Simulation summary

Calculations on MnGa2S4 (I-4, No. 82) (start: HSE06) with spin-polarised G0W0@HSE06 yield a margin from the conduction edge up to the lowest empty d level by G0W0 from HSE06 of 0.51 eV. With spin-polarised G0W0@HSE06, we obtain for MnTiO3 (R3c) (start: HSE06) a margin from the conduction edge up to the lowest empty d level by G0W0 from HSE06 of 0.00 eV.